Computed values

methylated a-SiO2 (SiOCH model) with 2.8 Si-CH3 and 1.4 OH per nm², reaction EtOH → OEt* + H* (by O-H scission, opening one of the surface's Si-O bonds; EtOH = ethanol), surface cell area 1.45 nm², p = 10 Pa
functional: transition-state theory on HSE06-D3(BJ)//r²SCAN+rVV10
remark: r2SCAN+rVV10 missed its lab check on sticking probabilities; one patch of a glass that a learned potential made; the product can fall back, so it assumes a further step that takes 1 s; the slab may have a lower form
log₁₀ of the net reaction rate per surface site (s⁻¹) at 150 °C, side reactions ignored: -4.0
log₁₀ of the net reaction rate per surface site (s⁻¹) at 250 °C, side reactions ignored: -5.7
log₁₀ of the net reaction rate per surface site (s⁻¹) at 350 °C, side reactions ignored: -6.9
log₁₀ of the net reaction rate per surface site (s⁻¹) at 450 °C, side reactions ignored: -7.7